DFT results

formula & system & theory & remark & result \\
\hline
sapphire (Al2O3) & pair made of a hydrogen interstitial defect and a zirconium dopant on an aluminum site, lowest-energy configuration for each charge state & DD-r²SCAN & not checked against measurements & defect relaxation volume for q = 0 13.2 Å3; slope of the defect formation energy versus biaxial strain in the (001) plane (tensile positive) for charge state 0 -466 meV/%; strain coefficient of the formation energy for uniaxial stress along [100], tension positive, charge state q = 0 -164 meV/% \\
aqueous-phase oxidation of the Si-Si bond of SiH(OSiH3)(SiH3)-SiH3 (Si native-oxide cluster model) by H2O2 + NH3 & 3 extra explicit H2O, preassociated etchant at 1 mol/L, multistep oxidation & ωB97M-V/SMD//B3LYP-D4 & this method missed its lab check & Gibbs free energy of association of the separated reactants into the reactant complex at 25 °C 32.4 kJ/mol; Gibbs free energy change for forming the intermediate adduct from the separated reactants at 25 °C 24.6 kJ/mol; ΔG(25 °C) for separated reactants → TS2 (Si–Si and O–O cleavage with Si–O formation and H transfer) 48.5 kJ/mol; ΔG(separated reactants → product complex) at 25 °C -503.1 kJ/mol \\
C-doped AlAs (F-43m, 3.4×10²⁰ cm⁻³, 1.56% of As sites substituted) & neutral dopants in a periodic supercell, undoped r2SCAN lattice parameters & r²SCAN & not checked against measurements & SOC-induced change in E_VBM − EF (undoped host, rigid-band approximation, same hole concentration) 0.065 eV \\
dissociation of adsorbed CH2CCHCCH into adsorbed CH2CCH and CHC on the Al-terminated NiAl(100) surface & - & optB88-vdW//rev-vdW-DF2 & not checked against measurements & reaction energy relative to isolated adsorbed species, without coadsorbate interactions -0.23 eV \\
O-vacancy defect near the SiO2/Si0.25Ge0.75(001) interface, Si0.25Ge0.75 strain-free & 5.6 Å from interface 2 in a-SiO2, coordinated by 2 Si & r²SCAN & one site in one model; shallow levels aren't counted & sole stable charge state within the Si0.25Ge0.75 band gap 0.00 e \\
In-Ga-O in the amorphous phase (In:Ga at. ratio 1:1) & O atom (bonded to 2 In and 1 Ga at 1.83 to 2.16 Å), pristine, quenched model 5 & r²SCAN with semicore states & such values missed their lab check; a learned potential made the glass; the sign means little, as η is near 1 & ¹⁷O NMR quadrupolar coupling parameter C_Q 3.64 MHz \\
In-Ga-O in the amorphous phase (In:Ga at. ratio 1:5) & O atom (bonded to 3 Ga; 3.76 Å from the defect) at interstitial H (charge +1; as a hydroxyl; nearest metals Ga at 2.5 Å, In at 2.6 Å, Ga at 2.6 Å, In at 2.6 Å and Ga at 2.7 Å) & LAK on r²SCAN geometries & such values missed their lab check; a learned potential made the glass & ¹⁷O NMR quadrupolar coupling parameter C_Q 6.33 MHz \\
reaction Ti(N(CH3)2)2Cl2* → Ti(CH3NCH2)(N(CH3)2)Cl2* + H* on Al-terminated Al3Ti(110) precovered with 17.1 Al per nm² & lateral cell area: 1.4 nm² & RPBE//rev-vdW-DF2 & it binds differently on the clean surface & transition-state destabilisation relative to the clean surface, both energies referenced to the gas (positive = less stable) 0.20 eV \\
initially bare InP(110), after adsorbing 2.7 N per nm² & reaction N(g) → N(surface), 1.47 nm² cell & HSE06//r²SCAN+rVV10 & r2SCAN+rVV10 missed its lab check on metals; a rebuilt layer, which a real surface needn't reach & mean ΔE_rxn from zero up to this coverage -4.61 eV \\
Si3N4 on (001)-oriented Si & Si atom (bonded to 1 H at 1.61 Å and 3 Si at 2.32 to 2.34 Å; bonded to the added H; 9.1 Å into the Si from the other interface) at interstitial H (charge +1; 8.3 Å into the Si from the interface) in a stack & HSE06 ΔSCF & atoms' shifts narrowly missed their lab check; one small model of the interface; the frozen core made Si's shifts 12% too large in test molecules & defect-induced shift in the Si 2p binding energy of the same atom 1.08 eV \\
adsorbate-free Pd(111) & Cl atom (bonded to 3 Pd of the surface) of reacted SiCl4 (split into Cl3Si (on Pd) and Cl (on Pd)), surface coverage 0.95 nm⁻² & PBEsol ΔSCF on r²SCAN+rVV10 geometries & its lab check passed, but had no case like this; other products may be lower & Cl 2p3/2 core-level binding energy relative to EF (calibrated against one experimental peak) 198.15 eV \\
uncovered, distorted (100) face of TaN in its cubic phase & N atom (bonded to 2 C and Zr, and to Ta of the surface; N-C 1.47 to 1.48 Å, N-Zr 2.18 Å, N-surface Ta 2.34 Å) of intact adsorbed Zr(NEtMe)4, surface coverage 0.65 nm⁻² & r²SCAN ΔSCF on r²SCAN+rVV10 geometries & its lab check passed, but had no case like this; the thin slab distorts; the surface is metastable, as it has a lower form; the slab is probably too thin, so it may be 0.4 eV off; the hole is probably overscreened in this small cell & N 1s core-level binding energy relative to EF (calibrated against one experimental peak) 399.56 eV; N 1s binding energy shift relative to the substrate peak 1.14 eV; final-state contribution to the N 1s core-level shift relative to the substrate peak 1.09 eV \\